Computed values

Mo₂SSe₂Te [P3m1], neutral interstitial fluorine atom (Fᵢ), 24-atom cell, from the pure elements by PET-MAD-S 1.6+D3(BJ) (machine-learned potential) => formation energy -1.17 eV
Mo₂SSeTe₂ [Cm], neutral vacant sulfur site (Va_S) (site 2 of 2), 24-atom cell, from the pure elements by rVV10 => formation energy 3.35 eV
ordered Ga₀.₅Al₀.₅As [P1], neutral gallium on the aluminum site (Ga_Al) (site 1 of 2), 36-atom cell, from the pure elements by PBE (remark: doubtful) => formation energy 0.28 eV
In2PAs [P-4m2], neutral P vacancy, 32-atom cell, from the pure elements by PBE => formation energy 2.52 eV
PdSeS [P2₁/c], neutral vacant selenium site (Va_Se), 24-atom cell, from the pure elements by rev-vdW-DF2 => formation energy 1.52 eV
zinc blende mercury(II) sulfide, neutral native mercury interstitial (Hgᵢ), 32-atom cell, Hg-rich by SevenNet-0 (machine-learned potential) => formation energy 0.88 eV
In₃As₂Sb [Pm], neutral vacant arsenic site (Va_As) (site 4 of 4), 24-atom cell, from the pure elements by PBE+D3(BJ) (remark: doubtful: it includes the strain energy of another functional's geometry) => formation energy 2.29 eV
alpha-Al2O3 [R-3c], neutral Al vacancy, 40-atom cell, O-rich by PBEsol => formation energy 4.40 eV
Sc2CO [R-3m], neutral Sc vacancy, 28-atom cell, from the pure elements by SevenNet-0 (machine-learned potential) => formation energy 4.67 eV
ordered In₀.₇₅Ga₀.₂₅Se [P3m1], neutral vacant gallium site (Va_Ga), 32-atom cell, from the pure elements by PBE+D3(BJ) (remark: doubtful) => formation energy 2.14 eV
bridgmanite (magnesium metasilicate) [Pnma], neutral vacant oxygen site (Va_O) (next to 2 Si), 40-atom cell, from the pure elements by MACE-MPA-0 (machine-learned potential) => formation energy 6.62 eV
Mn2NiO3 [P-3m1], neutral Mn-on-Ni antisite, 48-atom cell, from the pure elements by r2SCAN+rVV10 (remark: doubtful: it includes the strain energy of another functional's geometry) => formation energy -1.52 eV
MgCaO2 [R-3m], neutral O interstitial, 28-atom cell, from the pure elements by SevenNet-l3i5 (machine-learned potential) => formation energy 1.61 eV
Na₅LiF₆ [P-3m1], neutral vacant sodium site (Va_Na) (site 3 of 3), 36-atom cell, from the pure elements by SevenNet-l3i5 (machine-learned potential) => formation energy 5.22 eV
ordered Mg₀.₅Zn₀.₅O [R-3m], neutral vacant oxygen site (Va_O) (next to 6 Mg), 32-atom cell, from the pure elements by LDA (remark: doubtful: it includes the strain energy of another functional's geometry) => formation energy 7.49 eV
CdZn3S4 [P3m1], neutral S vacancy (site 2 of 4), 32-atom cell, from the pure elements by PET-OMat-S+D3(BJ) (machine-learned potential) => formation energy 3.94 eV